rev-vdW-DF2 gives an adsorbate layer of AlF on NiAl(100) with Al termination (slab cell with a surface area of 1.0 nm²) a work function at a coverage of 1.0 per nm² of 5.08 eV, a mean Bader charge per adsorbate at 1.0 per nm² of -0.04 e, a work function at a coverage of 4.0 per nm² of 4.48 eV, a mean Bader charge per adsorbate at 4.0 per nm² of 0.02 e, a work function at a coverage of 8.0 per nm² of 4.55 eV and a work function at a coverage of 10.0 per nm² of 4.11 eV.
rev-vdW-DF2 predicts that an ordered monolayer of the sulfonic acid C18H38O3S (R-SO3H → RSO3* + H*, R = octadecyl, H* on a surface anion) on bare MgO(100) surface (grafting density 4.55 molecules/nm², 2 per simulation cell) (remark: this kind of calculation missed its lab check; such changes were mostly too negative) has a surface-dipole contribution to the work function change on coating (vacuum-level step, no band bending) of 1.28 eV.
ωB97M-V/SMD//B3LYP-D4 gives Si-O scission by HF(aq) + H3O⁺(aq) in Si(OH)3-OGa(OH)2(H2O) (Ga silicate cluster) (reactants plus 3 explicit H2O, preformed etchant complex conc. 1 M, associative mechanism) (remark: this method missed its lab check; the metal has fewer neighbors than in many solids, so may react far more easily than its film; the metal may hold too few waters; forms with a further bridge, which can be much lower, were left out) a ΔE‡_elec(gas) contribution to ΔG‡ (25 °C) of 17.2 kJ/mol, a continuum solvation contribution to the Gibbs energy of activation at 25 °C of 42.7 kJ/mol, a contribution of the zero-point energy change to the free energy of activation at 25 °C of -4.8 kJ/mol, a thermal enthalpy part of the Gibbs energy barrier at 25 °C of -3.1 kJ/mol and a −TΔS‡ at 25 °C of 4.5 kJ/mol.
DFT (r2SCAN) predicts that silver impurity on a germanium site at a pure-edge Lomer dislocation in Ge in Fd-3m (Burgers vector 1/2⟨110⟩, line along ⟨110⟩, glide plane (001), core structure: 5/7 ring, one defect per 16.1 Å of line) (remark: the crystal between the cell's cores is strongly sheared) has a distance between silver and its closest atom in the bulk, charge +1 of 2.48 Å and a Löwdin charge of Ag in the bulk, charge state +1 of 0.72 e.